Simulation summary

| Crystal | Symmetry | Method | Result |
|---|---|---|---|
| intermetallic LaZn₂Ga₂ | #139 | DFT (r2SCAN) | unscreened Drude plasma energy 5.11 eV; unscreened plasma energy (minimum over polarisation directions) 5.04 eV; position of the lowest plasmon resonance 13.42 eV; solar-weighted absorptance of an optically thick sample 42 %; daylight transmittance of a 10 nm film 20 %; energy width ΔE of the hyperbolic window 0.00 eV |
| SrSnSb (strontium tin antimonide) | #63 | r2SCAN+rVV10 | shortest Sn–Sb distance 2.93 Å; shortest Sr–Sb distance 3.31 Å |
| GaPoCl | Pnnm | r2SCAN+rVV10 | density of states effective mass of holes 0.58 m0; 300 K effective density of valence-band states N_V 1.1e+19 per cm³; E(VB) − E(VB−1) 0.00 eV |
| Sr₂Ca₃Sb₄ (strontium calcium antimonide) | #14 | r2SCAN+rVV10 | effective mass of electrons along the crystallographic b axis 0.48 m0; electron effective mass at 2° from the c axis 0.55 m0; effective electron mass at 2° to the a* axis 8.7 m0 |
| CsH2I3 | P-1 | r2SCAN+rVV10 | energy above hull (E_hull) 47 meV/atom; E_coh 2.23 eV per atom; density 4.12 g/cc; E_form (SOC) -0.579 eV per atom |
| C₂₀H₁₄Te₂ | #15 | r2SCAN+rVV10 shifted to the HSE06 gap | refractive index in the long-wavelength limit 2.03; ε_∞ 4.13; real part of the complex refractive index at 589 nm 2.14; double refraction at long wavelengths 0.363; 589 nm birefringence 0.425; V-number 12 |
| intermetallic Y₁₂Fe₂In₃ | #139 | DFT (r2SCAN) | electric field gradient V_zz at Fe -3.28 ×10²¹ V/m²; η of the EFG at Fe 0.41 |
| SnW3(PO4)6 | P1 | hybrid DFT (HSE06) | computed band gap E_g 1.25 eV |
| Pb₈Fe₃F₂₄ (lead iron fluoride) | #2 | r2SCAN+U | splitting between the top valence band and the next same-spin band 2.41 eV; energy offset to the valence-band maximum of the other spin channel 1.81 eV |
| Ba₂TiSeS₃ | #71 | r2SCAN+rVV10 | atomic volume 26.3 A^3/atom |
| La₂Ni₄AlGe₃ (lanthanum nickel aluminum germanide) | #115 | DFT (r2SCAN) | formation energy -0.69 eV per atom |
| intermetallic V₅Ga₃ | #140 | DFT (r2SCAN) | PDOS(E_F) of vanadium 3d orbitals per eV per atom of V 0.31; PDOS(E_F) of gallium 4s orbitals per eV per atom of Ga 0.004; PDOS(E_F) of gallium 4p orbitals per eV per atom of Ga 0.057 |